Compound	Space group	Theory	Remark	ΔEf [eV per atom]
trigonal AlGaAsSb	P3m1, no. 156	optB88-vdW	-	-0.32
monoclinic titanium orthosilicate (TiSiO4)	P2, no. 3	SCAN	doubtful: it includes the strain energy of another functional's geometry	-3.14